Simulation summary

- Rh3PdPt2O6 (rhodium palladium platinum oxide) (space group C2/m): r²SCAN mean distance from Pd to its 2 nearest neighbours 2.004 Å, mean distance from Pt to its 2 nearest neighbours 1.991 Å
- AgSn2Te3 (silver tin telluride) (space group Immm): HSE density of states within about 0.2 eV of the Fermi level 0.328 states/eV per atom, shear modulus (Hill average) 18.53 GPa, Young's modulus (Hill average) 49.45 GPa, Poisson's ratio (Hill average) 0.334, longitudinal speed of sound in a polycrystal 3.273 km/s, transverse speed of sound in a polycrystal 1.633 km/s
- magnesium sulphide (space group P4_2/mnm), +2% biaxial strain parallel to (110), zero out-of-plane strain: HSE calculated smallest direct gap 4.243 eV
- intermetallic Nb2RuNi (space group P4/mmm): HISS density of states within about 0.2 eV of the Fermi level 0.670 states/eV per atom, mean Fermi velocity 6.092 10⁵ m/s
- BeAg2GeTe4 (space group I-42m), with the lattice vectors of BeAg2SnTe4: GGA-PBEsol lowest optical phonon at the zone centre (negative if imaginary) 43.10 cm⁻¹
- HfZr2As4 (hafnium zirconium arsenide) (space group I-42d): PET-OMAD-S (machine-learned potential) volume 18.8 Å³ per atom
- intermetallic Hf2Ni (space group I4/mcm): r²SCAN lowest optical phonon at the zone centre (negative if imaginary) 92.41 cm⁻¹
- Gd3As2Bi (space group P-3m1): MACE-MPA-0 (machine-learned potential) energy of formation -1.32 eV per atom
- ScAuO2 (scandium gold oxide) (space group R-3m): MACE-MPA-0+D3(BJ) (machine-learned potential) lowest optical phonon at the zone centre (negative if imaginary) 105.9 cm⁻¹
- TlGaF6 (thallium gallium fluoride) (space group R-3): GGA-PBEsol static permittivity 7.9
- Ni6BiSb (space group Cmmm): HSE (remark: doubtful: it relaxed to a cell whose proportions differ from the given one's by over 8%; without LO-TO splitting) top optical phonon 246 cm⁻¹
- MoRh2 (space group Immm): HSE volume 14.0 Å³ per atom
- SnGeSi3 (space group R3m): GFN1-xTB (tight binding) volume 24.3 Å³ per atom
- Mg2ZnO3 (magnesium zinc oxide) (space group P4/nmm): M06-SX calculated smallest direct gap 5.374 eV
- Ga2NP (space group Pmn2_1): GGA-PBEsol volume 15.3 Å³ per atom
- Sc4P3S (space group Pm-3m): GGA-PBEsol bulk modulus 107 GPa
- Ga3AlAs4 (gallium aluminum arsenide) (space group Amm2): MACE-MPA-0 (machine-learned potential) highest zone-centre vibration of the computed cell 331.5 cm⁻¹
- Cs2NaZnF6 (cesium sodium zinc fluoride) (space group Fm-3m), 4 GPa: SevenNet-l3i5 (machine-learned potential) (remark: without LO-TO splitting) top optical phonon 389 cm⁻¹
- Ca2Zn4S5Se (space group P3m1): HSE calculated smallest direct gap 2.422 eV
- HfReS2Te2 (space group P3m1): RPA@r2SCAN (remark: doubtful: it includes the strain energy of another functional's geometry) energy of formation -0.58 eV per atom
- MgCdZn3S5 (magnesium cadmium zinc sulfide) (space group R3m): MACE-MPA-0 (machine-learned potential) shear modulus (Hill average) 24.48 GPa, Young's modulus (Hill average) 64.89 GPa, elastic constant C11 95.62 GPa, elastic constant C12 48.04 GPa, elastic constant C13 38.62 GPa, elastic constant C33 116.5 GPa
- Mg2Pb2SnS5 (space group R3m), at 4 GPa: DFT-LDA volume 20.7 Å³ per atom
- intermetallic SrZnPd2Ga (space group I-4m2): r²SCAN resistivity from phonons at 300 K (in the basal plane) 12.03 μΩ cm, resistivity from phonons at 300 K (along c) 26.92 μΩ cm, electron-phonon coupling constant λ 0.400, electrons' mean free path at 300 K 9.242 nm
- Nb2CoSi2 (space group Immm): GGA-PBEsol bulk modulus 222 GPa